First-principles data

Compound, Symmetry, Case, Theory, Minimum H–O interatomic distance in charge state +1 [angstrom]
ordered Mg₀.₅Zn₀.₅O, #26, "Hᵢ center, chemically ordered alloy", HSE06, 0.96